Within HSE06, Au7In2Ga2 (C2/m) (-1.5% biaxial strain in the (001) plane) is found to have a volume of 19.8 Å³/atom.

TaMoCo5Pt (C2) was studied in PET-OMat-S (machine-learned potential), where its transverse speed of sound in a polycrystal equals 3.064 km/s and its elastic Debye temperature equals 438.5 K.

Within r2SCAN+D3(BJ), Xe (xenon) (Im-3m) (at 2 GPa) is found to have an electron effective mass of 0.33 m_e.

Within EAM (force field), Pt4Co2PdNi (Amm2) is found to have a shear modulus (Hill average) of 48.82 GPa, a Young's modulus (Hill average) of 136.2 GPa, a Poisson's ratio (Hill average) of 0.395, a longitudinal speed of sound in a polycrystal of 4.123 km/s, a transverse speed of sound in a polycrystal of 1.719 km/s and an elastic Debye temperature of 244.0 K.